Computed values

crystal & space group & case & method & remark & result & expt. \\
\hline
CaHgBiF & P4/nmm & - & DFT (LDA) & - & density of states within about 0.2 eV of the Fermi energy 0.226 states/eV per atom & - \\
trigonal Lu$_{2}$O$_{3}$ & P$\bar{3}$m1 & fixed La$_{2}$O$_{3}$ cell & DFT (PBEsol) & - & average Lu-site bond length (7 nearest neighbors) 2.506 Å & - \\
monoclinic HfSi$_{2}$GeO$_{8}$ & Cm & - & HSE06@PBE & - & calculated E$_{g}$ 4.82 eV & - \\
tetragonal SnGeSi$_{6}$ & P$\bar{4}$2m & - & DFT (LDA) & - & average volume per atom 21.5 A^3/atom & - \\
monoclinic HfTi$_{3}$O$_{8}$ & P2 & - & GFN1-xTB (tight binding) & - & m$_{h}$* (harmonic average over directions) 1.217 m0 & - \\
TiSTe & - & sheet, -1.5% uniaxial strain in its plane, at right angles to a shortest lattice vector & DFT (PBEsol) & - & density of states within about 0.2 eV of the Fermi energy 0.331 states/eV per atom; energy difference ΔE with respect to the unstrained lattice 1.905 meV/atom; uniaxial stress (tension positive) -0.918 N/m & - \\
trigonal Ge$_{2}$Sc$_{2}$Te$_{5}$ & P3m1 & - & rev-vdW-DF2 & - & density of states within about 0.4 eV of the Fermi energy 0.244 states/eV per atom; ΔE relative to the P$\bar{3}$m1 ordered structure (29% unlike pairs) 3.257 meV/atom & - \\
rhombohedral MgOsP$_{2}$ & R3m & - & SevenNet-l3i5 (machine-learned potential) & without LO-TO splitting & highest Γ-point phonon frequency 479 cm⁻¹ & - \\
cubic DyZn & Pm$\bar{3}$m & - & DFT (PBE) & without LO-TO splitting & highest Γ-point phonon frequency 128 cm⁻¹ & - \\
monoclinic Sn$_{4}$S$_{5}$Se$_{3}$ & Cm & (100)-plane biaxial strain: -1.5% & DFT (PBEsol) & - & lattice parameter a 12.81 Å; lattice constant b 7.438 Å; c lattice constant 7.264 Å; density ρ 5.038 g/cc; mean nearest-neighbor separation 2.596 Å; minimum first-shell coordination distance d$_{min}$ of S 2.562 Å & - \\
monoclinic Mg$_{3}$CdZn$_{4}$Te$_{8}$ & Pm & - & mBJ & - & m$_{e}$* 0.20 m0 & - \\
hexagonal NbPbS$_{2}$ & P6$_{3}$/mmc & - & DFT (r2SCAN) & - & density ρ 6.877 g/cc; mean nearest-neighbor separation 2.590 Å; lattice parameter a 3.379 Å; c lattice constant 17.79 Å; average Nb-site bond length (6 nearest neighbors) 2.482 Å & - \\
monoclinic Ge$_{2}$CO$_{6}$ & C2 & [010]–[100] shear strain: +4.5% & DFT (r2SCAN) & - & m$_{h}$* (harmonic average over directions) 3.549 m0 & - \\
monoclinic PtNiGe & Pm & - & PET-OMat-S (machine-learned potential) & - & bulk elastic modulus 150 GPa & - \\
MnCoCl2Br2 & C2/m & - & DFT (PBE) & not the ground state & magnetization M 1.33 Bohr magnetons per atom & - \\
C15 ZrMo$_{2}$ & Fd$\bar{3}$m & ε = +1.6% along [110], all other strain components zero & PET-OMAD-S (machine-learned potential) & - & energy difference ΔE with respect to the unstrained lattice 3.160 meV/atom; σ (uniaxial, tension positive) 3.539 GPa & - \\
hexagonal Mo$_{2}$RuN$_{3}$ & P$\bar{6}$m2 & - & PET-OMat-S (machine-learned potential) & - & lowest optical phonon frequency at Γ (imaginary shown as negative) -195.2 cm⁻¹ & - \\
h-BN & P6$_{3}$/mmc & +1.6% axial strain in the [11$\bar{2}$0] direction & SCAN & doubtful & m$_{h}$* (harmonic average over directions) 1.035 m0 & - \\
1T-HfS$_{2}$ & P$\bar{3}$m1 & (0001)-plane biaxial strain: +0.8% & PBE+D3(BJ) & - & static ε$_{r}$ 30.2 & unstrained HfS2 (P-3m1): static permittivity 23.1 (in the basal plane, infrared reflectivity) \\
SbPt7 & Fm-3m & - & AM05 & - & ΔH$_{f}$ -0.12 eV/atom & - \\
In2GaAlSb4 & P-42m & - & MACE-MPA-0 (machine-learned potential) & without LO-TO splitting & highest Γ-point phonon frequency 281 cm⁻¹ & - \\
cubic TlBi & Pm$\bar{3}$m & - & PBEsol+SOC & - & density of states within about 0.2 eV of the Fermi energy 0.625 states/eV per atom & - \\
rhombohedral Sc$_{3}$AlO$_{6}$ & R3 & - & DFT (r2SCAN) & doubtful & m$_{h}$* (harmonic average over directions) 1.376 m0 & - \\
rhombohedral MgNi$_{3}$O$_{4}$ & R$\bar{3}$m & (11$\bar{2}$0)-plane biaxial strain: -1.2% & PET-OMat-S (machine-learned potential) & - & average volume per atom 9.3 A^3/atom & - \\